According to HSE06-D3(BJ)//r2SCAN+rVV10, the etch step (*O)2SiF2 + HF(g) + NH3(g) → (*O)SiF3 + *OH + NH3(g) (HF breaking the Si-O back bond, with NH3 as the proton's relay; once the site has reacted with 2 HF) on bare α-quartz SiO2(0001) reconstructed into surface Si–O–Si bridges (supercell cross-section 1.44 nm²) (remark: r2SCAN+rVV10 missed its lab check on barriers; a barrierless path may exist; a higher saddle may lie on the way; the saddle covers only a later part of the step) has an Ea from the start of the path of 0.33 eV and an energy of the transition state with respect to the infinitely separated reactants of -0.94 eV.
According to PBEsol on HSE06 geometries, a nearest-neighbor N_O–N_O pair in ZrSiO4 [I41/amd] (charge -1, spin 1/2, about C1 symmetry, nucleus: O with 1 Si at 1.62 Å and 2 Zr at 2.21 to 2.24 Å, 2.87 Å from the atom with the most spin) (remark: this charge is never the stable one) has a Fermi contact hyperfine coupling a_iso of ¹⁷O of -7.20 MHz, a ¹⁷O dipolar hyperfine coupling T (A∥ = a_iso + 2T) of -2.91 MHz and a spin-up minus spin-down electron count in the atom's Voronoi cell of 0.017 electrons.